## RaRh2Ge2 [I4/mmm]
PBEsol results
resistivity at 300 K: 21 μΩ cm

## PdPtCd2 [P4/mmm]
PBEsol results
resistivity at 300 K: 3 μΩ cm

## ScAu2 [I4/mmm]
r2SCAN results
resistivity at 300 K: 10 μΩ cm

## CaZn5 [P6/mmm]
r2SCAN results
resistivity at 300 K: 12 μΩ cm